With r2SCAN+rVV10, we obtain for ZnMe2 adsorbed on bare β-Ga2O3(010) (molecular adsorption, coverage 0.73 nm⁻²) (remark: the surface is metastable, as it has a lower form; at best metastable, as a reacted form is lower in r2SCAN+rVV10) a surface deformation energy of 1.20 eV, a distortion energy of the adsorbate, E_dist,ads of 1.77 eV, an interaction energy of adsorbate and substrate frozen in their adsorbed geometries of -5.20 eV and a non-local van der Waals contribution to the adsorption energy of -0.39 eV.
With r2SCAN+rVV10, we obtain for pyridine adsorbed on bare Ir(111) (coverage 0.98 per nm², intact) a surface deformation energy of 0.43 eV, a distortion energy of the adsorbate, E_dist,ads of 1.49 eV, an interaction energy of adsorbate and substrate frozen in their adsorbed geometries of -4.14 eV and a non-local van der Waals contribution to the adsorption energy of -0.74 eV.
With r2SCAN+rVV10, we obtain for CH₂ on the Ru(0001) surface covered by one monolayer of H occupying fcc threefold hollows (molecular adsorption, coverage 0.99 nm⁻²) (remark: a bond of the surface opens) a surface deformation energy of 1.81 eV, a distortion energy of the adsorbate, E_dist,ads of 0.34 eV, an interaction energy of adsorbate and substrate frozen in their adsorbed geometries of -6.03 eV, a non-local van der Waals contribution to the adsorption energy of -0.18 eV, a ZPE change on adsorption of 0.22 eV and a highest harmonic ν̃ of the adsorbate of 2959 1/cm.
With r2SCAN+rVV10, we obtain for HfCp2Cl2 adsorbed on Co(0001), with a full layer of H in fcc hollows (molecular adsorption, coverage 1.19 nm⁻²) a surface deformation energy of 0.00 eV, a distortion energy of the adsorbate, E_dist,ads of 0.02 eV, an interaction energy of adsorbate and substrate frozen in their adsorbed geometries of -0.69 eV and a non-local van der Waals contribution to the adsorption energy of -0.60 eV.
With r2SCAN+rVV10, we obtain for SiHCl3 adsorbed on a free sheet of graphene (coverage 0.77 per nm², intact) a surface deformation energy of 0.00 eV, a distortion energy of the adsorbate, E_dist,ads of 0.00 eV, an interaction energy of adsorbate and substrate frozen in their adsorbed geometries of -0.37 eV, a non-local van der Waals contribution to the adsorption energy of -0.25 eV, a ZPE change on adsorption of 0.01 eV and a highest harmonic ν̃ of the adsorbate of 2300 1/cm.
Calculations on SiH2Cl2 adsorbed on fluorinated bixbyite In2O3(111), with 3.4 bridging F per nm² (coverage 0.56 per nm², intact) with r2SCAN+rVV10 (remark: partly dissociated, with a bond stretched by over 18%; at best metastable, as a reacted form is lower in r2SCAN+rVV10; a bond of the surface opens) yield a surface deformation energy of 1.89 eV, a distortion energy of the adsorbate, E_dist,ads of 2.85 eV, an interaction energy of adsorbate and substrate frozen in their adsorbed geometries of -6.24 eV, a non-local van der Waals contribution to the adsorption energy of -0.39 eV, a ZPE change on adsorption of 0.04 eV and a highest harmonic ν̃ of the adsorbate of 2334 1/cm.
Calculations on SiH₂Cl₂ adsorbed on W(110)-(2×1)-O with 0.5 ML O in threefold hollows (molecular adsorption, coverage 0.88 nm⁻²) with r2SCAN+rVV10 (remark: at best metastable, as a reacted form is lower in r2SCAN+rVV10) yield a surface deformation energy of 0.01 eV, a distortion energy of the adsorbate, E_dist,ads of 0.01 eV, an interaction energy of adsorbate and substrate frozen in their adsorbed geometries of -0.54 eV, a non-local van der Waals contribution to the adsorption energy of -0.36 eV, a ZPE change on adsorption of 0.01 eV and a highest harmonic ν̃ of the adsorbate of 2303 1/cm.
With r2SCAN+rVV10, we obtain for HfCp(NMe2)3 adsorbed on amorphous SiO2 with 4.1 OH per nm² (molecular adsorption, coverage 0.69 nm⁻²) (remark: one small patch, and a learned potential made the glass; the surface is metastable, as it has a lower form; at best metastable, as a reacted form is lower in r2SCAN+rVV10) a surface deformation energy of 0.38 eV, a distortion energy of the adsorbate, E_dist,ads of 0.27 eV, an interaction energy of adsorbate and substrate frozen in their adsorbed geometries of -1.96 eV and a non-local van der Waals contribution to the adsorption energy of -0.60 eV.
Calculations on SiH₂I₂ adsorbed on Mo(110)-(2×1)-O with 0.5 ML O in threefold hollows (molecular adsorption, coverage 0.89 nm⁻²) with r2SCAN+rVV10 (remark: at best metastable, as a reacted form is lower in r2SCAN+rVV10) yield a surface deformation energy of 0.09 eV, a distortion energy of the adsorbate, E_dist,ads of 0.02 eV, an interaction energy of adsorbate and substrate frozen in their adsorbed geometries of -1.01 eV, a non-local van der Waals contribution to the adsorption energy of -0.58 eV, a ZPE change on adsorption of 0.01 eV and a highest harmonic ν̃ of the adsorbate of 2292 1/cm.
With r2SCAN+rVV10, we obtain for NF₃ adsorbate on dimerized Si₀.₅Ge₀.₅(100), 2×1 reconstruction, every dimer atom carrying exactly one Cl (molecular adsorption, coverage 0.82 nm⁻²) (remark: one random arrangement of the alloy; at best metastable, as a reacted form is lower in r2SCAN+rVV10) a surface deformation energy of 0.00 eV, a distortion energy of the adsorbate, E_dist,ads of 0.00 eV, an interaction energy of adsorbate and substrate frozen in their adsorbed geometries of -0.17 eV, a non-local van der Waals contribution to the adsorption energy of -0.11 eV, a ZPE change on adsorption of 0.01 eV and a highest harmonic ν̃ of the adsorbate of 1040 1/cm.
Calculations on Mo(NtBu)2(NMe2)2 adsorbed on amorphous HfO2 with 6.7 OH per nm² (molecular adsorption, coverage 0.42 nm⁻²) with r2SCAN+rVV10 (remark: one small patch, and a learned potential made the glass; at best metastable, as a reacted form is lower in r2SCAN+rVV10) yield a surface deformation energy of 0.66 eV, a distortion energy of the adsorbate, E_dist,ads of 1.15 eV, an interaction energy of adsorbate and substrate frozen in their adsorbed geometries of -3.51 eV and a non-local van der Waals contribution to the adsorption energy of -1.12 eV.
Calculations on NF₃/O-terminated TiN(111), the O filling every site of the would-be next N layer (molecular adsorption, coverage 1.08 nm⁻²) with r2SCAN+rVV10 (remark: an idealized termination; at best metastable, as a reacted form is lower in r2SCAN+rVV10) yield a surface deformation energy of 0.00 eV, a distortion energy of the adsorbate, E_dist,ads of 0.00 eV, an interaction energy of adsorbate and substrate frozen in their adsorbed geometries of -0.21 eV, a non-local van der Waals contribution to the adsorption energy of -0.16 eV, a ZPE change on adsorption of 0.01 eV and a highest harmonic ν̃ of the adsorbate of 1044 1/cm.
Calculations on HCHO on an amorphous Al₂O₃ film surface with [OH] = 7.2 nm⁻² (molecular adsorption, coverage 0.90 nm⁻²) with r2SCAN+rVV10 (remark: one small patch, and a learned potential made the glass; the surface is metastable, as it has a lower form; at best metastable, as a reacted form is lower in r2SCAN+rVV10) yield a surface deformation energy of 0.37 eV, a distortion energy of the adsorbate, E_dist,ads of 0.03 eV, an interaction energy of adsorbate and substrate frozen in their adsorbed geometries of -1.33 eV, a non-local van der Waals contribution to the adsorption energy of -0.15 eV, a ZPE change on adsorption of 0.09 eV and a highest harmonic ν̃ of the adsorbate of 3084 1/cm.
With r2SCAN+rVV10, we obtain for adsorbed HF on clean InP(110) (molecular adsorption, coverage 0.68 nm⁻²) a surface deformation energy of 0.09 eV, a distortion energy of the adsorbate, E_dist,ads of 0.07 eV, an interaction energy of adsorbate and substrate frozen in their adsorbed geometries of -0.84 eV, a non-local van der Waals contribution to the adsorption energy of -0.08 eV, a ZPE change on adsorption of 0.04 eV and a highest harmonic ν̃ of the adsorbate of 2987 1/cm.
With r2SCAN+rVV10, we obtain for Ru(EtCp)2 adsorbed on bare NiAl(110) (molecular adsorption, coverage 1.08 nm⁻²) a surface deformation energy of 0.00 eV, a distortion energy of the adsorbate, E_dist,ads of 0.03 eV, an interaction energy of adsorbate and substrate frozen in their adsorbed geometries of -0.90 eV and a non-local van der Waals contribution to the adsorption energy of -0.68 eV.
With r2SCAN+rVV10, we obtain for SiH₂I₂ on Si(100)-(2×1) with each dimer atom capped by a single F (molecular adsorption, coverage 0.85 nm⁻²) (remark: at best metastable, as a reacted form is lower in r2SCAN+rVV10) a surface deformation energy of 0.09 eV, a distortion energy of the adsorbate, E_dist,ads of 0.00 eV, an interaction energy of adsorbate and substrate frozen in their adsorbed geometries of -0.47 eV, a non-local van der Waals contribution to the adsorption energy of -0.30 eV, a ZPE change on adsorption of 0.02 eV and a highest harmonic ν̃ of the adsorbate of 2266 1/cm.
With r2SCAN+rVV10, we obtain for EtSH adsorbed on a free monolayer of WS2 (molecular adsorption, coverage 0.72 nm⁻²) a surface deformation energy of 0.00 eV, a distortion energy of the adsorbate, E_dist,ads of 0.00 eV, an interaction energy of adsorbate and substrate frozen in their adsorbed geometries of -0.33 eV and a non-local van der Waals contribution to the adsorption energy of -0.23 eV.
With r2SCAN+rVV10, we obtain for (3-aminopropyl)triethoxysilane adsorbed on bare α-MoO3(010) (molecular adsorption, coverage 0.77 nm⁻²) a surface deformation energy of 1.63 eV, a distortion energy of the adsorbate, E_dist,ads of 0.11 eV, an interaction energy of adsorbate and substrate frozen in their adsorbed geometries of -2.63 eV and a non-local van der Waals contribution to the adsorption energy of -0.57 eV.
With r2SCAN+rVV10, we obtain for RuCp2 adsorbed on bare MgO(100) (molecular adsorption, coverage 0.71 nm⁻²) a surface deformation energy of 0.00 eV, a distortion energy of the adsorbate, E_dist,ads of 0.01 eV, an interaction energy of adsorbate and substrate frozen in their adsorbed geometries of -0.59 eV and a non-local van der Waals contribution to the adsorption energy of -0.36 eV.
Calculations on SiH₂I₂ on hydroxylated bixbyite Y₂O₃(111) with 3.1 bridging OH per nm² (molecular adsorption, coverage 0.52 nm⁻²) with r2SCAN+rVV10 (remark: at best metastable, as a reacted form is lower in r2SCAN+rVV10) yield a surface deformation energy of 0.81 eV, a distortion energy of the adsorbate, E_dist,ads of 2.08 eV, an interaction energy of adsorbate and substrate frozen in their adsorbed geometries of -4.82 eV, a non-local van der Waals contribution to the adsorption energy of -0.40 eV, a ZPE change on adsorption of 0.05 eV and a highest harmonic ν̃ of the adsorbate of 1986 1/cm.
Calculations on adsorbed WF₆ on clean RuAl(110) (molecular adsorption, coverage 1.00 nm⁻²) with r2SCAN+rVV10 (remark: partly dissociated, with a bond stretched by over 18%; at best metastable, as a reacted form is lower in r2SCAN+rVV10) yield a surface deformation energy of 0.93 eV, a distortion energy of the adsorbate, E_dist,ads of 6.55 eV, an interaction energy of adsorbate and substrate frozen in their adsorbed geometries of -9.40 eV and a non-local van der Waals contribution to the adsorption energy of -0.57 eV.
Calculations on SiHCl3 adsorbed on a free monolayer of MoS2, with one top S in 16 missing (coverage 0.72 per nm², intact) with r2SCAN+rVV10 yield a surface deformation energy of 0.00 eV, a distortion energy of the adsorbate, E_dist,ads of 0.00 eV, an interaction energy of adsorbate and substrate frozen in their adsorbed geometries of -0.42 eV, a non-local van der Waals contribution to the adsorption energy of -0.31 eV, a ZPE change on adsorption of 0.01 eV and a highest harmonic ν̃ of the adsorbate of 2303 1/cm.
Calculations on SiHMe3 adsorbed on β-Si3N4(0001) with 6.0 NH2 and 6.0 NH per nm² (molecular adsorption, coverage 0.67 nm⁻²) with r2SCAN+rVV10 yield a surface deformation energy of 0.00 eV, a distortion energy of the adsorbate, E_dist,ads of 0.01 eV, an interaction energy of adsorbate and substrate frozen in their adsorbed geometries of -0.43 eV and a non-local van der Waals contribution to the adsorption energy of -0.27 eV.
With r2SCAN+rVV10, we obtain for V(NMe2)4 adsorbed on bare Cu(111) (molecular adsorption, coverage 1.14 nm⁻²) a surface deformation energy of 0.36 eV, a distortion energy of the adsorbate, E_dist,ads of 1.12 eV, an interaction energy of adsorbate and substrate frozen in their adsorbed geometries of -2.53 eV and a non-local van der Waals contribution to the adsorption energy of -1.08 eV.